Computed values

According to DFT-PBE, Pd2AgSn (No. 225) (remark: doubtful: it includes the strain energy of another functional's geometry) has a formation energy of -0.35 eV/atom. According to DFT-r2SCAN, CoNiSi4 (No. 123) (1 + 1 superlattice) has a theoretical band gap of 0.00 eV. According to DFT-r2SCAN, HfSn3S8 (R-3m) has a volume of 23.6 Å³/atom. According to DFT-PBE, ZrWC (No. 156) (remark: doubtful: it includes the strain energy of another functional's geometry) has a formation energy of -0.39 eV/atom. At the DFT (LDA) level, a sheet of VS2 (two layers, turned 180°, S over V) shows a magnetic moment of 0.11 μB/atom. According to r²SCAN+SOC, Au2CuPdIn3Sn (No. 6) (2 + 2 superlattice) has a density of states within about 0.4 eV of the Fermi level of 0.339 states/eV per atom. According to rev-vdW-DF2, a two-dimensional crystal of tungsten ditelluride (two layers, turned 180°, Te over a hollow) has a lattice constant a of 3.537 Å, a mean distance to the nearest neighbour of 2.735 Å, a height between the outermost atoms of 10.92 Å and a spacing of the two layers' centres of 7.280 Å. According to PET-MAD-S 1.6 (machine-learned potential), ordered TaSi0.75Ge0.25 (No. 47) has a bulk modulus of 172 GPa. At the revTPSS level, Ti2W2CN (Imm2) shows a density of states within about 0.4 eV of the Fermi level of 0.684 states/eV per atom. According to MACE-MPA-0 (machine-learned potential), a two-dimensional crystal of thallium(I) oxide (two layers, turned 180°, Tl over Tl) has a binding energy of the two layers of 0.021 J/m². At the SCAN level, Mn6Zn2CN (P4/mmm) shows a theoretical band gap of 0.00 eV. At the DFT-PBE level, SrMgZnN2 (P2/c) (2 + 2 superlattice) shows an electron effective mass of 0.15 m_e.